We ran RPBE//rev-vdW-DF2 on the reaction W(C6H6)2(g) + 15/2 O2(g) → W(s) + C6H6(g) + 6 CO2(g) + 3 H2O(g) (remark: this method missed its lab check, putting depositions too far uphill) and found that its electronic reaction energy is -33.18 eV, its reaction free energy with each gas at 1 bar (200 °C) is -33.90 eV, its reaction free energy with each gas at 1 bar (300 °C) is -34.10 eV and its reaction free energy with each gas at 1 bar (400 °C) is -34.31 eV.
We ran RPBE//rev-vdW-DF2 on the reaction ZrBr4(g) + 4 SiH3CH3(g) → ZrSi2(s) + 2 SiBr2(g) + 4 H2(g) + 4 CH4(g) (remark: this method missed its lab check, putting depositions too far uphill) and found that its electronic reaction energy is 2.08 eV, its reaction free energy with each gas at 1 bar (200 °C) is -0.58 eV, its reaction free energy with each gas at 1 bar (300 °C) is -1.12 eV and its reaction free energy with each gas at 1 bar (400 °C) is -1.66 eV.
When the reaction IrCp(CO)2(g) → Ir(s) + 5/2 C2H2(g) + 2 CO(g) is calculated with rev-vdW-DF2 (remark: this method missed its lab check, putting depositions too far uphill), the electronic reaction energy is 6.43 eV, the reaction free energy with each gas at 1 bar (200 °C) is 3.48 eV, the reaction free energy with each gas at 1 bar (300 °C) is 2.93 eV and the reaction free energy with each gas at 1 bar (400 °C) is 2.39 eV.
We ran optB88-vdW//rev-vdW-DF2 on the reaction 1/2 [Cu(Me-amd)]2(g) + 1/2 chd(g) → Cu(s) + HMe-amd(g) + 1/2 C6H6(g) (HMe-amd: N,N'-dimethylacetamidine, Me-amd: N,N'-dimethylacetamidinate, chd: 1,3-cyclohexadiene) (remark: this method missed its lab check, putting depositions too far uphill) and found that its electronic reaction energy is -0.74 eV, its reaction free energy with each gas at 1 bar (200 °C) is -1.17 eV, its reaction free energy with each gas at 1 bar (300 °C) is -1.26 eV and its reaction free energy with each gas at 1 bar (400 °C) is -1.35 eV.
When the reaction Rh(hfac)(CO)2(g) + NH3(g) → Rh(s) + 2 CF3CHO(g) + HCN(g) + 2 CO(g) + 1/2 H2(g) (hfac: hexafluoroacetylacetonate) is calculated with RPBE//rev-vdW-DF2 (remark: this method missed its lab check, putting depositions too far uphill), the electronic reaction energy is 3.74 eV, the reaction free energy with each gas at 1 bar (200 °C) is 0.58 eV, the reaction free energy with each gas at 1 bar (300 °C) is 0.00 eV and the reaction free energy with each gas at 1 bar (400 °C) is -0.57 eV.
We ran r2SCAN+rVV10//rev-vdW-DF2 on the reaction MoCp(CO)2(NO)(g) + 1/2 CH3CH(CH3)OH(g) → Mo(s) + 1/2 CpH(g) + 1/2 CH3C(CH3)O(g) + 5/8 CH2CHCCH(g) + 3/2 CO2(g) + 1/2 HCN(g) + 1/4 N2(g) (remark: this method missed its lab check, putting depositions too far uphill) and found that its electronic reaction energy is 0.92 eV, its reaction free energy with each gas at 1 bar (200 °C) is -0.94 eV, its reaction free energy with each gas at 1 bar (300 °C) is -1.30 eV and its reaction free energy with each gas at 1 bar (400 °C) is -1.65 eV.
We ran rev-vdW-DF2 on the reaction RuCp2(g) + 15/4 Al(CH3)3(g) → RuAl(s) + 11/4 AlCp(g) + 15/2 CH4(g) (remark: this method missed its lab check, putting depositions too far uphill) and found that its electronic reaction energy is -2.25 eV, its reaction free energy with each gas at 1 bar (200 °C) is -4.55 eV, its reaction free energy with each gas at 1 bar (300 °C) is -5.02 eV and its reaction free energy with each gas at 1 bar (400 °C) is -5.48 eV.
We ran RPBE//rev-vdW-DF2 on the reaction TaH3Cp2(g) + 6 SiH2I2(g) → TaSi2(s) + cyclo[CH(SiH3)CHCHCHCH](g) + 3 SiI4(g) + 5/3 CH3CCH(g) + 31/6 H2(g) (remark: this method missed its lab check, putting depositions too far uphill) and found that its electronic reaction energy is 1.67 eV, its reaction free energy with each gas at 1 bar (200 °C) is -0.50 eV, its reaction free energy with each gas at 1 bar (300 °C) is -0.93 eV and its reaction free energy with each gas at 1 bar (400 °C) is -1.36 eV.
We ran r2SCAN+rVV10//rev-vdW-DF2 on the reaction 1/2 Co2(CO)8(g) + 4 H2O2(g) → Co(s) + 4 CO2(g) + 4 H2O(g) (remark: this method missed its lab check, putting depositions too far uphill) and found that its electronic reaction energy is -14.31 eV, its reaction free energy with each gas at 1 bar (200 °C) is -16.36 eV, its reaction free energy with each gas at 1 bar (300 °C) is -16.78 eV and its reaction free energy with each gas at 1 bar (400 °C) is -17.18 eV.
When the reaction Ru(EtCp)2(g) + 31/2 O2(g) → Ru(s) + 14 CO2(g) + 6 H2(g) + 3 H2O(g) is calculated with RPBE//rev-vdW-DF2 (remark: this method missed its lab check, putting depositions too far uphill), the electronic reaction energy is -60.91 eV, the reaction free energy with each gas at 1 bar (200 °C) is -65.18 eV, the reaction free energy with each gas at 1 bar (300 °C) is -65.92 eV and the reaction free energy with each gas at 1 bar (400 °C) is -66.69 eV.
When the reaction 1/2 [NiCl2]2(g) + 2/3 SiH3CH3(g) → Ni(s) + 2/3 SiCl3CH3(g) + H2(g) is calculated with r2SCAN+rVV10//rev-vdW-DF2 (remark: this method missed its lab check, putting depositions too far uphill), the electronic reaction energy is -2.35 eV, the reaction free energy with each gas at 1 bar (200 °C) is -2.39 eV, the reaction free energy with each gas at 1 bar (300 °C) is -2.39 eV and the reaction free energy with each gas at 1 bar (400 °C) is -2.40 eV.
When the reaction Pt(acac)2(g) → Pt(s) + 3 C2H2(g) + 4 CO(g) + 4 H2(g) (acac: acetylacetonate) is calculated with optB88-vdW//rev-vdW-DF2 (remark: this method missed its lab check, putting depositions too far uphill), the electronic reaction energy is 11.91 eV, the reaction free energy with each gas at 1 bar (200 °C) is 3.43 eV, the reaction free energy with each gas at 1 bar (300 °C) is 1.95 eV and the reaction free energy with each gas at 1 bar (400 °C) is 0.48 eV.
When the reaction Ni(iPr-amd)2(g) + 2 SiH4(g) → NiSi2(s) + 2 CH3CH(CH3)NCHCH3(g) + 2 CH3CN(g) + C2H2(g) + 6 H2(g) (iPr-amd: N,N'-diisopropylacetamidinate) is calculated with r2SCAN+rVV10//rev-vdW-DF2 (remark: this method missed its lab check, putting depositions too far uphill), the electronic reaction energy is 4.55 eV, the reaction free energy with each gas at 1 bar (200 °C) is -1.95 eV, the reaction free energy with each gas at 1 bar (300 °C) is -3.10 eV and the reaction free energy with each gas at 1 bar (400 °C) is -4.27 eV.
We ran RPBE//rev-vdW-DF2 on the reaction Cu(hfac)2(g) + 4 Al(CH3)3(g) → CuAl2(s) + 2 Al(hfac)(CH3)2(g) + 8/3 CH3CCH(g) + 20/3 H2(g) (hfac: hexafluoroacetylacetonate) (remark: this method missed its lab check, putting depositions too far uphill) and found that its electronic reaction energy is 2.81 eV, its reaction free energy with each gas at 1 bar (200 °C) is -1.28 eV, its reaction free energy with each gas at 1 bar (300 °C) is -1.92 eV and its reaction free energy with each gas at 1 bar (400 °C) is -2.57 eV.
We ran r2SCAN+rVV10//rev-vdW-DF2 on the reaction Co(iPr-amd)2(g) + 2 SiH4(g) → CoSi2(s) + 2 CH3CH(CH3)NC(CH3)NC(CH3)CH3(g) + 5 H2(g) (iPr-amd: N,N'-diisopropylacetamidinate) (remark: this method missed its lab check, putting depositions too far uphill) and found that its electronic reaction energy is -0.31 eV, its reaction free energy with each gas at 1 bar (200 °C) is -3.31 eV, its reaction free energy with each gas at 1 bar (300 °C) is -3.85 eV and its reaction free energy with each gas at 1 bar (400 °C) is -4.39 eV.
When the reaction Sc(acac)3(g) + SiHCl3(g) → ScSi(s) + 9/2 C2H2(g) + 6 CO(g) + 5 H2(g) + 3 HCl(g) (acac: acetylacetonate) is calculated with RPBE//rev-vdW-DF2 (remark: this method missed its lab check, putting depositions too far uphill), the electronic reaction energy is 24.21 eV, the reaction free energy with each gas at 1 bar (200 °C) is 10.54 eV, the reaction free energy with each gas at 1 bar (300 °C) is 8.13 eV and the reaction free energy with each gas at 1 bar (400 °C) is 5.72 eV.
When the reaction Ir(hfac)(CO)2(g) → Ir(s) + 15/4 C(s) + 5/4 CF4(g) + 2 CO2(g) + HF(g) (hfac: hexafluoroacetylacetonate) is calculated with rev-vdW-DF2 (remark: this method missed its lab check, putting depositions too far uphill), the electronic reaction energy is -3.37 eV, the reaction free energy with each gas at 1 bar (200 °C) is -5.46 eV, the reaction free energy with each gas at 1 bar (300 °C) is -5.87 eV and the reaction free energy with each gas at 1 bar (400 °C) is -6.27 eV.
When the reaction HfF4(g) + 3/2 (CH3)3CNH2(g) → HfN(s) + CH3C(CH2)CH3(g) + 1/2 CH3C(CH3)NH(g) + 1/4 C2H4(g) + 4 HF(g) is calculated with rev-vdW-DF2 (remark: this method missed its lab check, putting depositions too far uphill), the electronic reaction energy is 5.08 eV, the reaction free energy with each gas at 1 bar (200 °C) is 2.68 eV, the reaction free energy with each gas at 1 bar (300 °C) is 2.24 eV and the reaction free energy with each gas at 1 bar (400 °C) is 1.79 eV.
When the reaction 5 Mo((CH3)3CN)2(N(CH3)2)2(g) + 3/2 Si2Cl6(g) → Mo5Si3(s) + 10 CH3C(CH2)CH3(g) + 10 CH3NCH2(g) + 11/2 H2(g) + 5 N2(g) + 9 HCl(g) is calculated with optB88-vdW//rev-vdW-DF2 (remark: this method missed its lab check, putting depositions too far uphill), the electronic reaction energy is 24.65 eV, the reaction free energy with each gas at 1 bar (200 °C) is -2.51 eV, the reaction free energy with each gas at 1 bar (300 °C) is -7.37 eV and the reaction free energy with each gas at 1 bar (400 °C) is -12.24 eV.
We ran r2SCAN+rVV10//rev-vdW-DF2 on the reaction Mo(C<sub>6</sub>H<sub>6</sub>)<sub>2</sub>(g) + 2 SiH<sub>3</sub>CH<sub>3</sub>(g) → MoSi<sub>2</sub>(cr) + 2 C<sub>6</sub>H<sub>6</sub>(g) + C<sub>2</sub>H<sub>4</sub>(g) + 4 H<sub>2</sub>(g) (remark: this method missed its lab check, putting depositions too far uphill) and found that its electronic reaction energy is -1.20 eV, its reaction free energy with each gas at 1 bar (200 °C) is -3.71 eV, its reaction free energy with each gas at 1 bar (300 °C) is -4.16 eV and its reaction free energy with each gas at 1 bar (400 °C) is -4.63 eV.
We ran r2SCAN+rVV10//rev-vdW-DF2 on the reaction 2 MoCl5(g) + 10/3 NH3(g) → Mo2N(s) + 7/6 N2(g) + 10 HCl(g) (remark: this method missed its lab check, putting depositions too far uphill) and found that its electronic reaction energy is 3.75 eV, its reaction free energy with each gas at 1 bar (200 °C) is -0.74 eV, its reaction free energy with each gas at 1 bar (300 °C) is -1.46 eV and its reaction free energy with each gas at 1 bar (400 °C) is -2.20 eV.
When the reaction 2 Ni(EtCp)2(g) + 3 [Al(CH3)2Cl]2(g) + 5/2 H2(g) → Ni2Al3(s) + 3 Al(CH3)Cl2(g) + 4 cyclo[C(CHCH3)CHCHCHCH](g) + 9 CH4(g) is calculated with r2SCAN+rVV10//rev-vdW-DF2 (remark: this method missed its lab check, putting depositions too far uphill), the electronic reaction energy is -0.70 eV, the reaction free energy with each gas at 1 bar (200 °C) is -6.13 eV, the reaction free energy with each gas at 1 bar (300 °C) is -7.25 eV and the reaction free energy with each gas at 1 bar (400 °C) is -8.33 eV.
When the reaction Co(tmeda)Cl2(g) + 5/3 Al(N(CH3)2)3(g) → CoAl(s) + 2/3 AlCl3(g) + 5 CH3NCH2(g) + 3/2 C2H4(g) + 2 HCN(g) + 9/2 H2(g) + CH4(g) (tmeda: tetramethylethylenediamine) is calculated with optB88-vdW//rev-vdW-DF2 (remark: this method missed its lab check, putting depositions too far uphill), the electronic reaction energy is 8.96 eV, the reaction free energy with each gas at 1 bar (200 °C) is -1.40 eV, the reaction free energy with each gas at 1 bar (300 °C) is -3.19 eV and the reaction free energy with each gas at 1 bar (400 °C) is -4.98 eV.
When HfBr<sub>4</sub>(g) + (3/2) SiH<sub>3</sub>Cl(g) = HfSi(s) + (1/2) SiHCl<sub>3</sub>(g) + 4 HBr(g) is calculated with RPBE//rev-vdW-DF2 (remark: this method missed its lab check, putting depositions too far uphill), the electronic reaction energy is 3.90 eV, the reaction free energy with each gas at 1 bar (200 °C) is 2.73 eV, the reaction free energy with each gas at 1 bar (300 °C) is 2.50 eV and the reaction free energy with each gas at 1 bar (400 °C) is 2.28 eV.